formula, symmetry, system, theory, remark, result
stannite Cu₂CdSiTe₄, I4̄2m, "(100)-oriented surface, 15.2 Å thin film", LDA, -, electron affinity 4.7 eV
Zr₃Mn₃Ge₂Si, -, "slab model of the (101̄0) surface, roughly 11 angstroms thick, using the ordered phase's crystallographic axes", PBEsol, -, theoretical band gap 0.0 eV
monoclinic La₈Al₂Ge, C2/m, "(001)-oriented surface, 20.1 Å thin film", r2SCAN, -, work function 2.7 eV
Ag2CdGeS4, Pmn21, "V substituting for Ag, 1 in 8", LDA, doubtful: it includes the strain energy of another functional's geometry, substitution energy 0.6 eV
cubic Rh₇Sn, Fm3̄m, "In dopant on a Sn site (In_Sn), substituted fraction x = 1/4", HSE06, -, density of states within about 0.4 eV of the Fermi level 0.730 states/eV per atom
La2Au, Pnma, "Ag substituting for Au, 1 in 8", HISS, -, density of states within about 0.4 eV of the Fermi level 0.722 states/eV per atom
monoclinic Sr₃Au₂Sn₃Pb, Cm, -, PBEsol, -, mean distance from Sn to its 3 nearest neighbours 2.851 Å; mean distance from Pb to its 3 nearest neighbours 2.887 Å
rhombohedral CoNiCu₃, R3m, "(112̄0)-oriented surface, 3.7 Å thin film", AM05, doubtful: it includes the strain energy of another functional's geometry, surface energy 2.6 J/m²
monoclinic RuPS, P2₁/c, "(100)-oriented surface, 16.0 Å thin film", rSCAN, -, electron affinity 4.8 eV
trigonal La₃BiSe₂, P3̄m1, "S dopant on a Se site (S_Se), substituted fraction x = 1/8", HSE06, -, substitution energy -0.2 eV
cubic Mg₂ScZn, F4̄3m, "neutral Mg vacancy defect (Vac_Mg) (next to 4 Mg and 4 Zn), 32-atom simulation cell", PBEsol, -, density of states within about 0.4 eV of the Fermi level 0.446 states/eV per atom
LiNbO3-type ZnTiO₃, R3c, "Zr dopant on a Zn site (Zr_Zn), substituted fraction x = 1/8", PBEsol+DMFT, doubtful: the result may have an error that comes from the set-up or the analysis, largest lasting moment of a d shell in the paramagnet 0.077 μB; largest instantaneous moment of a d shell 1.129 μB
Ta2RhC, R-3m, "neutral Rh vacancy, 28-atom cell", r2SCAN+SOC, -, density of states within about 0.4 eV of the Fermi level 0.510 states/eV per atom
D019 Ti₃In, P6₃/mmc, -, r2SCAN, -, density of states within about 0.4 eV of the Fermi level 1.077 states/eV per atom
hexagonal Zr₄GaC₃, P6₃/mmc, "neutral Ga antisite on the Zr site (Ga_Zr) (6-fold site), 48-atom simulation cell", LDA, -, density of states within about 0.4 eV of the Fermi level 0.268 states/eV per atom
hexagonal HfZr₂, P6/mmm, "(101̄0)-oriented surface, 12.9 Å thin film", SevenNet-0 (machine-learned potential), -, surface energy 1.5 J/m²
orthorhombic Ba₂Si, Pnma, "(010)-oriented surface, 5.3 Å thin film", HSE06, -, work function 2.0 eV
rhombohedral MgPt₃Ga₃, R3̄, -, PBEsol, -, lowest optical phonon at the zone centre (negative if imaginary) 57.48 cm⁻¹
cubic TaCoNiAl, F4̄3m, "(110)-oriented surface, 6.3 Å thin film", SOGGA, -, density of states within about 0.2 eV of the Fermi level 0.690 states/eV per atom
tetragonal Pd₂AuGa₂, P4/mbm, "Cu dopant on an Au site (Cu_Au), substituted fraction x = 1/6", PBEsol, -, density of states within about 0.4 eV of the Fermi level 0.300 states/eV per atom
cubic NbNiCuAl, F4̄3m, "(110)-oriented surface, 6.3 Å thin film", r2SCAN, -, work function 4.6 eV
BaAu2VSe4, I222, "(010) surface, 7.8 Å film", r2SCAN, -, largest spin moment on one atom 1.179 μB
PbRu2ZrO6, R3, -, PBEsol+DMFT, -, largest lasting moment of a d shell in the paramagnet 0.746 μB; largest instantaneous moment of a d shell 1.431 μB
orthorhombic ScAgSnS₃, Cmcm, "(010)-oriented surface, 13.7 Å thin film", HSE06, -, electron affinity 4.0 eV